DFT results

Ag2Ga2Sn in P4/mbm, 119Sn Mössbauer spectrum / r2SCAN / isomer shift against CaSnO3 or SnO2 (Sn): 2.77 mm/s / quadrupole splitting (Sn): 0.64 mm/s / field gradient Vzz (Sn): -7.67 ×10²¹ V/m² / field gradient's asymmetry (Sn): 0.00
Ti6RhSb2 in P-62m / r2SCAN / shear modulus: 66.4 GPa / Young's modulus: 171 GPa / Poisson ratio: 0.29 / density: 6.54 g/cm³ / hydrostatic bulk modulus: 132 GPa / universal anisotropy index: 0.17